Calculated properties

* PtTe2 (space group P-3m1), neutral Te-on-Pt antisite, 27-atom cell, Te-rich: PET-OMAD-S (machine-learned potential) E_f 0.47 eV
* Rb3TaO8 (space group I-42m), neutral rubidium monovacancy (8-fold site), 24-atom cell, from the pure elements: r²SCAN E_f 4.40 eV
* Ga3AlO6 (space group R3), neutral O vacancy (site 2 of 2), 40-atom cell, from the pure elements: SevenNet-l3i5 (machine-learned potential) E_f 5.04 eV
* ordered ZnS0.5Se0.5 (space group P3m1), neutral zinc monovacancy (site 2 of 6), 36-atom cell, from the pure elements: PET-OMat-S (machine-learned potential) E_f 3.60 eV
* VPt2Si3 (space group Pmc21), neutral vanadium-on-silicon antisite defect (9-fold site), 24-atom cell, from the pure elements: r²SCAN (remark: doubtful: it includes the strain energy of another functional's geometry) E_f 1.28 eV
* ordered WSe1.75Te0.25 (space group P3m1), neutral tellurium self-interstitial, 36-atom cell, from the pure elements: r²SCAN (remark: doubtful: it includes the strain energy of another functional's geometry) E_f 3.88 eV
* ordered Sn0.5Ge0.5 (space group Pmma), neutral germanium monovacancy, 32-atom cell, Ge-rich: GGA-PBEsol (remark: doubtful: it includes the strain energy of another functional's geometry) E_f 1.38 eV
* CdHgSSe (space group R3m), neutral Hg-on-Cd antisite, 28-atom cell, from the pure elements: PET-OMat-S (machine-learned potential) E_f 0.92 eV
* ordered MoS0.5Te1.5 (space group P3m1), neutral molybdenum monovacancy (next to 3 S and 3 Te), 24-atom cell, from the pure elements: rev-vdW-DF2 E_f 3.66 eV
* Pb2CdS2Se (space group P3m1), neutral Se-on-S antisite (next to 3 Cd and 3 Pb), 24-atom cell, from the pure elements: GGA-PBEsol (remark: doubtful: it includes the strain energy of another functional's geometry) E_f -0.02 eV
* ZrMoSe4 (space group P-6m2), neutral oxygen in an interstitial position, 24-atom cell, from the pure elements: rVV10 E_f -2.64 eV
* K2PtCl4 (space group P4/mmm), neutral potassium monovacancy, 28-atom cell, from the pure elements: BLYP E_f 4.40 eV
* wurtzite AlN, neutral aluminum monovacancy, under -0.5% of biaxial strain in the (0001) plane, 36-atom cell, N-rich: PBEsol+D3 (remark: doubtful: it includes the strain energy of another functional's geometry) E_f 6.46 eV
* beta-K2CO3, neutral carbon monovacancy, 36-atom cell, from the pure elements: r2SCAN+D4 (remark: doubtful: it includes the strain energy of another functional's geometry) E_f 7.09 eV
* ordered Sn0.5Ge0.5O2 (space group Cmmm), neutral fluorine in an interstitial position, 24-atom cell, from the pure elements: GGA-PBE E_f 1.54 eV
* GaAlO3 (space group R3c), neutral aluminum-on-gallium antisite defect, 40-atom cell, from the pure elements: PBE+D3(BJ) (remark: doubtful: it includes the strain energy of another functional's geometry) E_f -2.96 eV
* TiSiC2 (space group P3m1), neutral carbon-on-silicon antisite defect (site 2 of 2), 32-atom cell, from the pure elements: LDA (remark: doubtful: it includes the strain energy of another functional's geometry) E_f 5.12 eV
* In2AlN3 (space group Cmc21), neutral nitrogen monovacancy (next to 2 Al and 2 In), 24-atom cell, from the pure elements: PET-OMat-S (machine-learned potential) E_f 2.46 eV
* La2YLuO6 (space group P3m1), neutral lutetium-on-lanthanum antisite defect (site 1 of 2), 30-atom cell, from the pure elements: SevenNet-l3i5+D3(BJ) (machine-learned potential) E_f -0.59 eV
* Mg2GeSiO6 (space group R3), neutral magnesium monovacancy (site 2 of 2), 40-atom cell, from the pure elements: vdW-DF2 (remark: doubtful: it includes the strain energy of another functional's geometry) E_f 8.62 eV
* GeSi11 (space group P3m1), neutral germanium monovacancy, 48-atom cell, Si-rich: GGA-PBEsol (remark: doubtful: it includes the strain energy of another functional's geometry) E_f 3.18 eV
* Ge2Si3C3Sn2 (space group P3m1), neutral silicon-on-germanium antisite defect (3-fold site), 30-atom cell, from the pure elements: GGA-PBEsol E_f -0.13 eV
* defect chalcopyrite CdIn2Te4 (space group I-4), neutral lithium in an interstitial position, 35-atom cell, from the pure elements: PBE+D3(BJ) (remark: doubtful) E_f -0.81 eV
* Rb2MnTe2 (space group C2/c), neutral hydrogen in an interstitial position, 30-atom cell, from the pure elements: GGA-PBEsol E_f 0.55 eV
* Al3B5N8 (space group Cm), neutral boron-on-aluminum antisite defect (site 2 of 3), 32-atom cell, from the pure elements: PET-OMat-S (machine-learned potential) E_f -0.10 eV
* wadsleyite (Mg2SiO4) (space group Imma), neutral Li interstitial, 28-atom cell, from the pure elements: GGA-PBE (remark: doubtful: it includes the strain energy of another functional's geometry) E_f 2.78 eV
* rhombohedral MoB2, neutral molybdenum monovacancy, 24-atom cell, Mo-rich: r²SCAN E_f 3.36 eV
* Fe7Ni (space group Cmmm), neutral iron-on-nickel antisite defect, 32-atom cell, Ni-rich: GGA-PBEsol E_f -0.25 eV
* ordered AlP0.8As0.2 (space group R3m), neutral phosphorus monovacancy (site 1 of 4), 30-atom cell, from the pure elements: r2SCAN+D3(BJ) (remark: doubtful: it includes the strain energy of another functional's geometry) E_f 4.94 eV
* Zn2GeO4 (space group I-42d), neutral germanium monovacancy, 28-atom cell, from the pure elements: GGA-PBEsol E_f 11.21 eV
* ordered HgSe0.5Te0.5 (space group R3m), neutral tellurium monovacancy, 28-atom cell, from the pure elements: PET-MAD-S 1.6 (machine-learned potential) E_f 1.42 eV
* Si4Ge3C (space group P-43m), neutral carbon monovacancy, 64-atom cell, from the pure elements: GGA-PBEsol E_f 1.15 eV